Simulation summary

Crystal; Symmetry; System; Theory; Remark; Result
rhombohedral Mo1 Nb3 Ta1 W3; R3m; neutral vacant niobium site (Va_Nb) (next to 3 Mo, 6 Nb, 1 Ta and 4 W), 32-atom simulation cell, with respect to the elemental phases; WC; doubtful: it includes the strain energy of another functional's geometry; energy of formation 4.09 eV
tetragonal ordered In0.6Ga0.4Te; I4/mmm; (110) surface plane, 9.1 Å thin film; HSE; -; theoretical E_g 0.00 eV
Mg6PtAg2; P-3m1; -; r2SCAN+SOC; doubtful: it includes the strain energy of another functional's geometry; formation energy -0.29 eV/atom
triclinic Ga3 In1 P1 Sb3; P1; -; GGA-PBEsol; doubtful: it relaxed to a cell whose proportions differ from the given one's by over 8%; "density of electronic states g(E) within roughly 0.2 eV on either side of the Fermi level 0.049 states/eV per atom; Hill shear modulus 29.41 GPa; Hill Young's modulus E_H 74.55 GPa; Poisson's ratio from the Hill-averaged bulk and shear moduli 0.267; theoretical Vickers hardness (H_v, empirical model) 4.441 GPa; longitudinal sound speed in the polycrystalline material 4.143 km/s"
rhombohedral Pd1 Se1; R3m; neutral palladium-on-selenium antisite defect (Pd_Se), 30-atom supercell; r²SCAN; -; "mean outward NN displacement Δr around the defect 0.054 Å; maximum change in position of a host atom 0.160 Å"
tetragonal N4 Y1 Zr4; I4/m; phosphorus incorporated on the nitrogen sublattice (P_N), site fraction 1/16; r2SCAN+D3(BJ); doubtful: it includes the strain energy of another functional's geometry; energy of substitution 2.48 eV
trigonal Cl1 Zr1; P-3m1; 2D sheet, number of layers: 2; HSE03; -; work function 4.46 eV
rhombohedral Cs1 F6 I1; R-3; (11-20) surface plane, 8.1 Å thin film; r²SCAN; -; "average nearest-neighbor distance ⟨d_NN⟩ 2.094 Å; slab thickness d between the centres of the outermost atoms 6.602 Å; minimum distance between any two atoms 1.900 Å"
orthorhombic Si8 Ta2 Ti1 Zr1; Pmm2; hafnium incorporated on the tantalum sublattice (Hf_Ta) (site 2 of 2), site fraction 1/8; HSE; doubtful: it includes the strain energy of another functional's geometry; energy of substitution -0.76 eV
orthorhombic Ba3 Ca1 Se3 Te1; Amm2; -; PBEsol+D3(BJ); doubtful: it includes the strain energy of another functional's geometry; excess enthalpy over a mechanical mixture of Cmmm Ba3CaSe4 and Cmmm Ba3CaTe4 6.304 meV per atom
cubic ordered Cd0.75Hg0.25S; Pm-3m; -; GGA-PBEsol; -; cell volume per atom 19.9 Å³/atom
hexagonal Ge2 Hf3 Si1 Ti3; P-62m; (10-10) surface plane, 18.1 Å thin film; GGA-PBEsol; -; surface energy γ 2.42 J/m²
orthorhombic Mg2 Si1 Zn1; Amm2; (010) surface plane, 5.8 Å thin film; BLYP; -; density of electronic states g(E) within roughly 0.2 eV on either side of the Fermi level 0.446 states/eV per atom
Cs2TlSb; Imm2; (100) surface, 9.2 Å film; r²SCAN; -; ionization potential (IP) 1.88 eV
monoclinic Na2 Sb1 Sc1 Se4; P2/m; germanium incorporated on the antimony sublattice (Ge_Sb), site fraction 1/4; r²SCAN; -; "lattice constant a 6.990 Å; cell length b 3.985 Å; unit-cell edge length c 7.275 Å; avg. dopant–NN distance (6 neighbors) 2.757 Å; volume change per atom -1.640 %"
monoclinic Ba1 O3 Pd1; C2/m; -; vdW-DF-cx; -; cell volume per atom 14.8 Å³/atom